Computed values

the gas-phase dissociative electron attachment e⁻ + SiClBr → SiCl⁻ + Br; r²SCAN-D4//ωB97X-D3(BJ) (remark: not checked against measurements); thermochemical threshold energy at 0 K 2.41 eV
low-density a-InGaZnO<sub>4</sub> (ρ = 5.53 g/cm³), O atom (neighbours Zn at 1.88 Å (which has 4 O), In at 2.06 Å (5 O), In at 2.13 Å (6 O); 3.4 Å from the defect) at an O vacancy (charge +1; the missing O was bonded to 2 In and 1 Ga; nearest metals Ga at 1.3 Å, In at 1.9 Å, In at 2.7 Å, Ga at 3.3 Å and Zn at 3.6 Å); r2SCAN (remark: not checked against measurements; a learned potential made the glass; this form is never the stable one in HSE06); isotropic ¹⁷O hyperfine coupling -30.3 MHz; principal ¹⁷O hyperfine value (smallest in size) -20.4 MHz; principal ¹⁷O hyperfine value (middle in size) -20.5 MHz; principal ¹⁷O hyperfine value (largest in size) -49.9 MHz
gaseous TaS, name: tantalum monosulfide; ωB97M-V//ωB97X-D3(BJ) (remark: a ground state's spin is unsure); electronic energy of the quartet relative to the doublet 0.40 eV
gaseous InMe2(iBu)⁺, doublet, cation of: isobutyldimethylindium; ωB97X-D3(BJ); zero-point energy 5.233 eV
gaseous SiEtF, name: ethylfluorosilicon; ωB97M-V without VV10//ωB97X-D3(BJ); dipole moment 1.66 D
Si<sub>4</sub>Ti<sub>5</sub> [P4<sub>1</sub>2<sub>1</sub>2, no. 92]; rev-vdW-DF2; harmonic enthalpy of formation at 298 K -0.785 eV/atom
dissociative (e,2e) reaction of gas-phase SiHF<sub>2</sub>Br leading to neutral SiF<sub>2</sub>Br and the H⁺ ion; PBE0-D3(BJ)//ωB97X-D3(BJ) (remark: not checked against measurements); thermochemical threshold energy at 0 K 17.48 eV
a-In–Ga–Zn–O with cation ratio In:Ga:Zn = 2:1:2, Zn atom (bonded to 4 O; 2.73 Å from the defect) at interstitial H (charge +1; as a hydroxyl; nearest metals In at 2.5 Å, Zn at 2.7 Å, In at 2.8 Å, Ga at 2.9 Å and In at 3.1 Å); r2SCAN (remark: not checked against measurements; a learned potential made the glass; without the cell's charged background, about 0.2 eV higher per unit of positive charge; with the core hole its sign may differ); initial-state Zn 1s binding-energy shift (relative to its element's mean in the defect-free film) -0.04 eV; initial-state Zn 1s binding-energy shift (relative to the same atom without the defect) 0.11 eV
substitutional W at one Se site next to a vacant Se site in the same Se plane of freestanding single-layer 2H-WSe<sub>2</sub>; r²SCAN+rVV10 (remark: not checked against measurements); binding energy (positive if they attract) (between neutral defects) 0.94 eV
splitting of a free Rh(O)H<sub>2</sub> molecule into neutral Rh(O)H and H fragments; ωB97M-V//ωB97X-D3(BJ) (remark: not checked against measurements); bond dissociation energy at 0 K 2.46 eV
layered hexagonal phase of GaN with a lutetium cation fraction of 8.33%, constrained to stay flat, σ = 0, single SQS configuration, Ga<sub>44</sub>Lu<sub>4</sub>N<sub>48</sub>; r²SCAN+rVV10 (remark: not checked against measurements); energy relative to the wurtzite phase 415.9 meV per formula unit
amorphous In-Ga-Zn oxide (In:Ga:Zn = 3:1:2), Zn atom (bonded to 4 O; 3.71 Å from the defect) at an O vacancy holding one H (charge -1; as H on metal; the missing O was bonded to 2 In and 2 Zn; nearest metals In at 1.3 Å, In at 1.7 Å, In at 2.8 Å, Zn at 3.8 Å and Ga at 3.8 Å); r2SCAN (remark: such values missed their lab check; a learned potential made the glass; metals trap two of the electrons, and in HSE06 such forms are almost never as stable as charge +1); quadrupole coupling C_Q of ⁶⁷Zn -29.4 MHz; field-gradient asymmetry η 0.79
gaseous Ge(O)H2, name: dihydridooxogermanium; B2GP-PLYP-D3(BJ)//ωB97X-D3(BJ); vertical ionization energy 10.23 eV
gas-phase ion-pair dissociation e⁻ + PdF<sub>4</sub> → PdF<sub>3</sub>⁺ + F⁻ + e⁻; CCSD(T)//ωB97X-D3(BJ) (remark: not checked against measurements; a ground state's spin is unsure); thermochemical threshold energy at 0 K 10.45 eV
cubic O<sub>3</sub>Y<sub>2</sub> [Ia-3, no. 206], vacant O site (Va<sub>O</sub>), total magnetization (μB): 1 for q = +1, 0 for q = 0; HISS (remark: such values missed their lab check); vertical emission energy if radiative (electron capture at charge +1) 0.80 eV; vertical photoionization energy (electron release from charge 0) 2.43 eV
C on an interstitial site at the (011) twin boundary in C54-structured TiSi<sub>2</sub>, Γ = 1/1.13 atoms/nm², orthorhombic axes labelled so that a < b < c; RPBE (remark: not checked against measurements); segregation energy from an interstitial site in bulk TiSi2 (negative if bound) (most stable site) -0.13 eV
amorphous Al<sub>2</sub>O<sub>3</sub> surface with an OH density of 7.2 nm⁻², reaction C4H10O3P* + H* → C4H10 + HO3P* at a full inhibitor layer of butylphosphonic acid (bound by BuPO3H2 + OH* → PC4H10O3* + H2O; 5.4 per nm²), 1.11 nm² of surface per supercell; rev-vdW-DF2//r²SCAN+rVV10 (remark: r2SCAN+rVV10 missed its lab check on layers' densities and losses; a higher saddle may lie on the way; one patch of a glass that a learned potential made; other bonds change too; the slab has a lower form); activation barrier 3.25 eV
H-capped silicon (100)-(2×1) surface, one H on each atom of the dimers, reaction hexyne → C6H10* (in which the surface's Si-Si bond parts; hexyne = 3-hexyne), 10 Pa gas pressure, 1.18 nm² cell; transition-state theory on ωB97M-V//r²SCAN+rVV10 (remark: r2SCAN+rVV10 missed its lab check on sticking probabilities; with estimated vibrations); log10 of the net rate per site in s⁻¹, ignoring competing reactions (150 °C) -21.6; log10 of the net rate per site in s⁻¹, ignoring competing reactions (250 °C) -17.7; log10 of the net rate per site in s⁻¹, ignoring competing reactions (350 °C) -14.9; log10 of the net rate per site in s⁻¹, ignoring competing reactions (450 °C) -13.0
pristine (100) surface of TiN, reaction benzotriazole → C6H5N3* (with its ring open), 10 Pa gas pressure, 1.16 nm² cell; transition-state theory on rev-vdW-DF2//r²SCAN+rVV10 (remark: this method missed its lab check on sticking probabilities; the product can fall back, so it assumes a further step that takes 1 s); log10 of the net rate per site in s⁻¹, ignoring competing reactions (150 °C) 4.3; log10 of the net rate per site in s⁻¹, ignoring competing reactions (250 °C) 2.1; log10 of the net rate per site in s⁻¹, ignoring competing reactions (350 °C) -0.4; log10 of the net rate per site in s⁻¹, ignoring competing reactions (450 °C) -2.3
amorphous In-Ga-Zn oxide (In:Ga:Zn = 1:1:4), In atom (bonded to 4 O and 1 H; to 5 O without the defect; 2.20 Å from the defect) at an O vacancy holding one H (charge +1; as H on metal; the missing O was bonded to 1 In and 3 Zn; nearest metals Zn at 1.7 Å, Zn at 1.9 Å, In at 2.2 Å, Zn at 2.5 Å and Ga at 3.6 Å); r2SCAN (remark: not checked against measurements; a learned potential made the glass; without the cell's charged background, about 0.2 eV higher per unit of positive charge; with the core hole its sign may differ); initial-state In 1s binding-energy shift (relative to its element's mean in the defect-free film) 0.25 eV; initial-state In 1s binding-energy shift (relative to the same atom without the defect) 0.67 eV
stack of α-In2Se3-type Ga2Se3 (fourfold side down), α-In2Se3-type Ga2Se3 (fourfold side up) and α-In2Se3-type Ga2Se3 (fourfold side down) (bottom to top) in AbBcA BcAaB AbBcA stacking, sites labeled bottom to top, uppercase for anions and lowercase for cations; LDA (remark: not checked against measurements); mean electrostatic potential at layer 2's atoms minus layer 1's (from the bottom) 1.8 mV; mean electrostatic potential at layer 3's atoms minus layer 2's (from the bottom) -16.6 mV
antimony-doped Hf<sub>0.5</sub>Zr<sub>0.5</sub>O<sub>2</sub> in the polar Pca2_1 phase, Sb on 12.5% of cation sites with compensating V_O on 3.12% of O sites, σ = 0, single SQS configuration, Hf<sub>14</sub>Zr<sub>14</sub>Sb<sub>4</sub>O<sub>62</sub>; PBEsol (remark: not checked against measurements); theoretical band gap (counting any defect levels) 2.31 eV
wurtzite GaN with Ca on 33.3% of the cation sites and Ta on 16.7% of the cation sites, stress-free, one quasi-random Ga24Ca16Ta8N48 cell, single domain; LDA (remark: not checked against measurements; functionals disagree widely); piezoelectric constant e33 1.85 C/m²
a-In–Ga–Zn–O with cation ratio In:Ga:Zn = 1:3:2, Ga atom (with a share of the trapped electrons; neighbours O at 1.85, 1.89 and 1.97 Å; nearest metal In at 2.64 Å; 1.71 Å from the defect) at an O vacancy (charge 0; the missing O was bonded to 3 In and 1 Ga; nearest metals Ga at 1.7 Å, In at 2.2 Å, In at 2.5 Å, In at 2.6 Å and Zn at 3.1 Å); HSE06 on r²SCAN geometries (remark: such values missed their lab check; a learned potential made the glass; the sign means little, as η is near 1); quadrupole coupling C_Q of ⁷¹Ga -24.8 MHz; field-gradient asymmetry η 0.99